Simulation summary

We ran ωB97M-V/C-PCM//B3LYP-D4 on water attack on Ge(OH)3-F with Ge–F bond rupture in aqueous media (3 further explicit waters, in pure water, associative path) (remark: this method missed its lab check) and found that its Gibbs free energy of the reactant complex relative to the separated reactants at 25 °C is 9.3 kJ mol⁻¹, its free energy of the Ge–O bond-forming transition state TS1 relative to the isolated reactants at 25 °C is 14.2 kJ mol⁻¹, its G(first intermediate, adduct) − G(separated reactants) at 25 °C is -2.2 kJ mol⁻¹, its ΔG(IM2) relative to isolated reactants (adduct, T = 25 °C) is 16.3 kJ mol⁻¹, its free energy at 25 °C of the third activated complex (cleavage of the Ge-F bond) with the separated reactants taken as zero is 39.6 kJ mol⁻¹ and its relative Gibbs energy of the post-reaction complex (25 °C, separated reactants as zero) is 22.9 kJ mol⁻¹.
When H3O⁺-assisted cleavage of the Si–N bond by HF in water for the Si(NH2)3-NHCH3 cluster model of SiCN (3 further explicit waters, etchant at 1 mol/L, its parts already together, associative path) is calculated with ωB97M-V/SMD//B3LYP-D4 (remark: this method missed its lab check), the Gibbs free energy of the reactant complex relative to the separated reactants at 25 °C is -55.4 kJ mol⁻¹, the free energy of the Si–O bond-forming transition state TS1 relative to the isolated reactants at 25 °C is -42.4 kJ mol⁻¹, the G(first intermediate, adduct) − G(separated reactants) at 25 °C is -84.4 kJ mol⁻¹, the G_rel of the 2nd TS (3 H transfers, T = 25 °C, zero at isolated reactants) is -69.4 kJ mol⁻¹, the ΔG(IM2) relative to isolated reactants (adduct, T = 25 °C) is -107.0 kJ mol⁻¹ and the ΔG(TS3, 2 H transfers) vs. separated reactants at 25 °C is -92.7 kJ mol⁻¹.
We ran PBE0-D3(BJ)/SMD//B3LYP-D4 on the NH3-facilitated splitting of the Si–N linkage of SiF3-NHSiH3 (a molecular model of silicon nitride) by water in aqueous media (3 further explicit waters, etchant at 1 mol/L, associative path) (remark: this method missed its lab check) and found that its Gibbs free energy of the reactant complex relative to the separated reactants at 25 °C is 21.1 kJ mol⁻¹, its G(first intermediate, adduct) − G(separated reactants) at 25 °C is 7.0 kJ mol⁻¹, its ΔG(IM2) relative to isolated reactants (adduct, T = 25 °C) is -37.6 kJ mol⁻¹, its Gibbs free energy change at 25 °C from the isolated reactants to the third transition state (transfer of hydrogen) is -9.4 kJ mol⁻¹, its Gibbs free energy of the third intermediate (adduct) relative to the separated reactants at 25 °C is -14.3 kJ mol⁻¹ and its free energy of the adduct INT4 relative to the isolated reactants at 25 °C is -9.8 kJ mol⁻¹.
When the aqueous cleavage of the B-N bond of B(OH)2-NHB(NH2)2 (a cluster model of boron nitride) by HF with H3O⁺ (3 further explicit waters, etchant at 1 mol/L, its parts already together, associative path) is calculated with PBE0-D3(BJ)/SMD//B3LYP-D4 (remark: this method missed its lab check), the Gibbs free energy of the reactant complex relative to the separated reactants at 25 °C is -21.2 kJ mol⁻¹, the Gibbs energy of activation for TS1 measured from the separated reactants (B-F formation and H transfer, 25 °C) is 23.0 kJ mol⁻¹, the G(first intermediate, adduct) − G(separated reactants) at 25 °C is -4.3 kJ mol⁻¹, the relative Gibbs energy of TS2 (hydrogen transfer, 25 °C, separated reactants as zero) is 5.5 kJ mol⁻¹, the ΔG(IM2) relative to isolated reactants (adduct, T = 25 °C) is -22.8 kJ mol⁻¹ and the free energy at 25 °C of the third activated complex (cleavage of the B-N bond) with the separated reactants taken as zero is -18.6 kJ mol⁻¹.